First-principles data

GGA-PBEsol predicts that Hf substituting for Ca in Ba3Ca (C2/m) (1 in 8) has a ΔE<sub>sub</sub> of 2.44 eV.

r2SCAN+D4 predicts that a neutral Ga vacancy (next to 4 N) in InGa2N2As (P3m1) (48-atom cell) (remark: doubtful) has a total spin magnetic moment of the cell of 0.997 μ_B.